Within r2SCAN, CaPtCu4 (space group P-6m2) is found to have a computed band gap Eg of 0.00 eV. A (102)-oriented surface of Li6MgTe4 (space group P-4m2, No. 115) was studied in r2SCAN, where its surface energy per unit area equals 0.30 J m⁻². Zn2Ta2O7 (space group C2/m, No. 12) was studied in r2SCANh, where its net spin moment equals 0.00 Bohr magnetons per atom. KGdRu3Si2As (space group P4/nmm, No. 129) was studied in r2SCAN, where its volume equals 21.8 Å³ per atom. Within r2SCAN, ScHf6TiN10 (space group P-1, No. 2) is found to have a net spin moment of 0.00 Bohr magnetons per atom. Ti3Au4N2 (space group P-3m1) was studied in r2SCAN, where its shear modulus equals 57 GPa and its modulus of elasticity equals 154 GPa. wurtzite-derived ZnSiN2 was studied in r2SCAN+rVV10, where its ρ_calc equals 4.93 g cm⁻³, its energy above the lowest-energy combination of other phases equals -213 meV atom⁻¹ and its cohesive energy of the solid equals 5.04 eV per atom. Within r2SCAN+rVV10, Mg34SiTe36 (space group Pm) is found to have a ΔHf of -0.96 eV per atom. Within r2SCAN, a (0001)-oriented surface of CaZn2Sb2 (space group P-3m1, No. 164) is found to have a surface energy per unit area of 0.33 J m⁻². PtIn2Te2Se2 (space group P3m1, No. 156) was studied in HSE06, where its computed minimum direct energy gap equals 1.10 eV and its computed E_gap with SO coupling equals 0.68 eV. Within r2SCAN, Sc2Hf4Ta2C7 (space group C2/m, No. 12) is found to have a shear modulus of 156 GPa and a modulus of elasticity of 372 GPa. Rb3W2O8 (space group C2/c, No. 15) was studied in r2SCAN, where its shear modulus equals 9 GPa and its modulus of elasticity equals 23 GPa. Within r2SCAN, BaCuN (space group C2/c, No. 15) is found to have a bulk elastic modulus of 58 GPa. Within r2SCAN, CoZn (space group P4/mmm, No. 123) is found to have a volume of 12.1 Å³ per atom. YZr2O5Cl (space group P2_1/c, No. 14) was studied in r2SCAN+rVV10, where its ρ_calc equals 5.30 g cm⁻³, its energy above the lowest-energy combination of other phases equals 17 meV atom⁻¹ and its cohesive energy of the solid equals 7.23 eV per atom. Within r2SCAN, a (110)-oriented surface of LiPd4 (space group I4/m, No. 87) is found to have a surface energy per unit area of 1.50 J m⁻². Within r2SCAN, a (011)-oriented surface of LiAlC (space group Pnma, No. 62) is found to have a surface energy per unit area of 1.09 J m⁻². Within r2SCAN, Re23OsAl24Si24 (space group Amm2) is found to have a net spin moment of 0.00 Bohr magnetons per atom. W5Ge3 (space group I4/mcm, No. 140) was studied in r2SCAN, where its elongation ratio of the Wulff shape equals 1.02, its flatness of the Wulff polyhedron equals 1, its Wulff area fraction of the main facet family equals 25 %, its mean surface energy of the equilibrium morphology equals 1.56 J m⁻², its energy of formation for a particle 5 nanometres in size equals 0.409 eV per atom and its particle sphericity from the Wulff construction equals 0.96. CaScHf2ON3 (space group P4/nmm) was studied in r2SCAN, where its ΔHf equals -2.29 eV per atom. Within r2SCAN+rVV10, TiGeTe4 (space group Cmc21) is found to have a ρ_calc of 6.15 g cm⁻³, an energy above the lowest-energy combination of other phases of 9 meV atom⁻¹ and a cohesive energy of the solid of 3.58 eV per atom. A (102)-oriented surface of SrGe (space group P2_12_12_1, No. 19) was studied in r2SCAN, where its electron work function equals 2.59 eV. BaAgPO4 (space group P2_1/c, No. 14) was studied in r2SCAN, where its volume equals 15.0 Å³ per atom. Within r2SCAN, the (11-20) surface of ScTi2Mo2Ru2 (space group R-3m) is found to have a surface energy per unit area of 2.52 J m⁻². Mg4MnTe5 (space group I-4) was studied in r2SCAN+rVV10, without spin-orbit coupling, averaged at 300 K, over all directions, where its mean hole effective mass mh* equals 0.95 m_e. Mn3Si2O(PO4)6 (space group R-3c, No. 167) was studied in r2SCAN+U, where its ρ_calc equals 2.95 g cm⁻³ and its energy above the lowest-energy combination of other phases equals 13 meV atom⁻¹. The (11-20) surface of 4H-GaAs (space group P63mc) was studied in LDA, where its valence band maximum below the vacuum level equals 5.21 eV. Experimentally, GaAs (F-43m) has an ionisation energy of 5.5 eV (photoemission threshold). Within r2SCAN, Sm23Mg4Pt7 (space group P63mc) (remark: 4f moments left out) is found to have a largest site-resolved magnetic moment of 0.09 μ_B, a magnetization of 0.02 T and a magnitude of the spin polarisation of the Fermi-level density of states of 4 %. Within the study of doping limits (r2SCAN, against HSE06's band edges), Ba2SnO3 (space group P2_1/c, No. 14) is found to have an EF − EV at the p-type doping limit of 0.62 eV. Within r2SCAN, CaPbAlTaO6 (space group R3, No. 146) is found to have a net spin moment of 0.00 Bohr magnetons per atom. CaAg2SiS4 (space group I222, No. 23) was studied in r2SCAN+rVV10, where its net spin moment equals 0.00 Bohr magnetons per atom. Within r2SCAN, Li4BiCu3Sb6S14 (space group P3, No. 143) is found to have a volume of 22.0 Å³ per atom.